formula  space group  functional  theoretical band gap [eV]
Zn₂AlAsSe₂  Cmc2₁, no. 36  an optimally tuned hybrid with spin-orbit coupling  3.01